{"formula": "fcc Y", "sg": "Fm-3m", "xc": "DFT-r2SCAN", "interband ε_2 at 0.5 eV": 34, "interband ε_2 at 0.75 eV": 30, "interband ε_2 at 1 eV": 25, "interband ε_2 at 1.25 eV": 28, "interband ε_2 at 1.5 eV": 20, "interband ε_2 at 2 eV": 16}